HISS gives a substitutional silicon impurity at the hafnium site in ordered Hf0.5Zr0.5O2 in No. 7 (N↑ − N↓ equivalent to 1 μB at q = +1 and 0 μB at q = 0) (remark: it has rearranged away from the named sites; the host also self-traps holes; such values missed their lab check) a vertical photoionization energy (hole release from charge +1) of 3.24 eV.
hybrid DFT (HSE06) predicts that interstitial tungsten in monoclinic hafnium dioxide in No. 14 (N↑ − N↓ equivalent to 0 μB at q = +6 and 1 μB at q = +5) (remark: an unsure charge correction; the host also self-traps holes; such energies were too low in their lab check) has a vertical photoionization energy (hole release from charge +6) of 1.92 eV.